First-principles data

Task: estimate the LDA result for Al1 Hf1 N3 Ti3 in P-3m1, #164 (+3.6% strain along the [0001] axis, no transverse cell relaxation).
Answer: average nearest-neighbor distance 2.205 Å, shortest Ti–neighbor distance in the first coordination shell 2.063 Å and maximum distance from Ti to its first-shell neighbors 2.139 Å